{"compound": "Cu3Mo13", "space_group": "Amm2", "method": "optB88-vdW", "DOS within ~0.4 eV of E_F [states/eV per atom]": 0.815}
{"compound": "rhombohedral PbLa2BaO6", "space_group": "R-3", "method": "TASK", "m_e* [m₀]": 0.85}
{"compound": "tetragonal AgLa2LiO2S2", "space_group": "P-4m2", "method": "SevenNet-l3i5 (machine-learned potential)", "isotropic shear modulus μ (Hill approximation) [GPa]": 29.46, "VRH-averaged elastic modulus E [GPa]": 77.69, "stiffness matrix element C11 [GPa]": 136.8, "stiffness matrix element C12 [GPa]": 52.09, "stiffness matrix element C13 [GPa]": 48.12, "stiffness matrix element C33 [GPa]": 88.50}
{"compound": "hexagonal CO2", "space_group": "P6_222", "method": "DFT-PBEsol", "m_e* [m₀]": 1.18}
{"compound": "MnRhNiIn", "space_group": "Pmmm", "method": "SevenNet-0 (machine-learned potential)", "isotropic shear modulus μ (Hill approximation) [GPa]": 33.47, "VRH-averaged elastic modulus E [GPa]": 93.17, "isotropic Poisson ratio (VRH)": 0.392, "v_L (polycrystal) [km s⁻¹]": 4.524, "isotropic aggregate V_S [km s⁻¹]": 1.909, "θ_D from the mean sound velocity [K]": 260.7}
{"compound": "rhombohedral GaMn4Ge3", "space_group": "R3", "method": "DFT-r2SCAN", "magnetic moment per atom [μB per atom]": 1.29}
{"compound": "monoclinic RhCo2Fe", "space_group": "C2/m", "method": "DFT-PBEsol", "DOS within ~0.2 eV of E_F [states/eV per atom]": 1.255, "average Fermi velocity [10⁵ m/s]": 2.627, "DOS spin polarization near E_F [%]": -25.84, "maximum site-projected spin moment [μB]": 2.561, "relative energy E_rel (reference: I-4m2 structure) [meV per atom]": 9.78}
{"compound": "IrSbSe", "space_group": "P21/c", "method": "PET-MAD-S 1.6 (machine-learned potential)", "volume per atom [A^3/atom]": 21.0}
{"compound": "AuAg2Bi4", "space_group": "C2/m", "method": "DFT-PBEsol", "θ_D from the mean sound velocity [K]": 124.7}
{"compound": "hexagonal InZnNi6", "space_group": "P-6m2", "system": "without spin polarization", "method": "WC", "remark": "doubtful: it includes the strain energy of another functional's geometry", "energy with respect to the ferromagnetically initialized state [meV per Ni atom]": 5.80}
{"compound": "tetragonal TaAg2LiSe4", "space_group": "I-4", "method": "PET-MAD-S 1.6 (machine-learned potential)", "bulk modulus K [GPa]": 38}
{"compound": "CSi3", "space_group": "Pmmn", "method": "DFT-r2SCAN", "DOS within ~0.2 eV of E_F [states/eV per atom]": 0.047}
{"compound": "tetragonal AuIr2Zr", "space_group": "P4/mmm", "system": "+2% strain applied along the [001] axis", "method": "PET-OMAD-S (machine-learned potential)", "volume per atom [A^3/atom]": 15.9}
{"compound": "rhombohedral GaCdSbS", "space_group": "R3m", "method": "DFT-r2SCAN", "volume per atom [A^3/atom]": 27.2}
{"compound": "orthorhombic FeSc3O6", "space_group": "Cmc2_1", "method": "PET-OMat-S (machine-learned potential)", "remark": "not the ground state", "bulk modulus K [GPa]": 150}
{"compound": "tetragonal PtRu7", "space_group": "P4/mmm", "method": "DFT-PBEsol", "ΔE_f [eV atom⁻¹]": 0.08}
{"compound": "tetragonal ScK2H5", "space_group": "P4/mmm", "system": "with the lattice vectors of K2AlH5", "method": "DFT-HSE06", "⟨d_NN⟩ [Å]": 2.114, "mean Sc-site bond distance (CN = 6) [Å]": 1.901}
{"compound": "rhombohedral Ti2WZr2C5", "space_group": "R-3m", "system": "at 16 GPa", "method": "vdW-DF3-opt1", "calculated band gap [eV]": 0.00}
{"compound": "trigonal Pt3Ti2S3Se7", "space_group": "P3m1", "system": "at 4 GPa", "method": "r2SCAN+D3(BJ)", "volume per atom [A^3/atom]": 19.2}
{"compound": "tetragonal Ni4PtFe2Mn", "space_group": "P4/mmm", "method": "DFT-PBEsol", "unit-cell parameter a [Å]": 3.574, "c [Å]": 7.180, "density [g/cm³]": 10.80, "⟨d_NN⟩ [Å]": 2.504}
{"compound": "rhombohedral Sn2AgNi5", "space_group": "R3m", "system": "at 2 GPa", "method": "DFT-r2SCAN", "calculated band gap [eV]": 0.00}
{"compound": "tetragonal SnV2", "space_group": "I4/mmm", "system": "(001) in-plane biaxial strain of +3%", "method": "PBEsol+DMFT", "largest persistent d-electron local moment in the paramagnet [μB]": 0.235, "highest instantaneous on-site magnetic moment of the d electrons [μB]": 1.958, "QP mass enhancement": 1.373}
{"compound": "cubic PtCa8", "space_group": "Fm-3m", "method": "DFT-PBEsol", "calculated band gap [eV]": 0.00}
{"compound": "monoclinic Cu2SiSe3", "space_group": "P2_1/c", "system": "(001) in-plane biaxial strain of +0.75%", "method": "DFT-PBEsol", "longest Si–X distance (X = first-shell neighbor) [Å]": 2.345, "strain perpendicular to the (001) plane [%]": -0.795}
{"compound": "monoclinic AuAgK2O2", "space_group": "C2/m", "method": "DFT-PBEsol", "remark": "doubtful", "m_e* [m₀]": 0.71}
{"compound": "orthorhombic Al3Cu3Zr2Sc", "space_group": "Amm2", "method": "DFT-r2SCAN", "DOS within ~0.2 eV of E_F [states/eV per atom]": 0.511}
{"compound": "hexagonal Zr4GeCdC2", "space_group": "P-6m2", "method": "rSCAN", "calculated band gap [eV]": 0.00}
{"compound": "Os6BSi2", "space_group": "P-62m", "method": "PET-OMat-S (machine-learned potential)", "softest optical mode frequency at q = 0 (negative if unstable) [1/cm]": 40.45}
{"compound": "rhombohedral Al3Ag3Ni", "space_group": "R3m", "method": "v2-sregTM", "DOS within ~0.2 eV of E_F [states/eV per atom]": 0.363}
{"compound": "Ta4VMn5", "space_group": "P4/mmm", "system": "+1% biaxial strain in the (001) plane", "method": "DFT-r2SCAN", "DOS within ~0.2 eV of E_F [states/eV per atom]": 0.253, "strain energy per atom [meV per atom]": 4.669, "direction-averaged in-plane stress σ_ip (positive for tension) [GPa]": 5.370}
{"compound": "orthorhombic Co2YB2", "space_group": "Fddd", "method": "DFT-r2SCAN", "density [g/cm³]": 6.382, "⟨d_NN⟩ [Å]": 2.113, "unit-cell parameter a [Å]": 5.595, "b [Å]": 8.655, "c [Å]": 9.818, "mean Co-site bond distance (CN = 4) [Å]": 1.969}
{"compound": "monoclinic NiPtCo6", "space_group": "C2/m", "method": "PET-OMat-S (machine-learned potential)", "softest optical mode frequency at q = 0 (negative if unstable) [1/cm]": 107.6}